Computed values

Ag3Ni3TeO8 (C2/m), neutral missing O atom (VO) (next to 2 Ni and 1 Te), 30-atom cell; r2SCAN; density of states within about 0.4 eV of the Fermi level 0.211 states/eV per atom; net spin moment of the cell 10 μB; largest spin moment on one atom 1.600 μB
HfAg3 (P4/nmm), (100) surface plane, 9.6 Å film; r2SCAN; mean distance to the nearest neighbour 2.849 Å; distance between the film's outermost nuclei 8.124 Å; shortest distance between two atoms 2.764 Å
NbMo2Se4Te2, W at the Mo position (WMo) (next to 6 Se) in a sheet, 1 in 6; LDA (remark: doubtful: it includes the strain energy of another functional's geometry); substitution energy 0.42 eV
KCd2F5 (Immm); PBEsol; bulk modulus 59 GPa
Ir5Pd (P-3m1), Pt at the Pd position (PtPd), 25% Pt; r2SCAN; lattice constant a 2.731 Å; lattice constant c 13.37 Å; mean distance from the doped site to its 12 nearest neighbours 2.746 Å; change in volume per atom 0.075 %
HfTi3Bi2P2 (P3m1), (11-20) surface, 5.5 Å film; r2SCAN; work function 4.32 eV
Cu2HgBr3I (Cm), neutral Br vacancy (site 2 of 2), 35-atom cell; r²SCAN+D4; net spin moment of the cell 1 μB; largest spin moment on one atom 0.122 μB
In6NP4As (P3m1), neutral antisite In on the P sublattice (InP) (site 4 of 4), 36-atom cell, from the pure elements; PET-OMat-S (machine-learned potential); formation energy 2.31 eV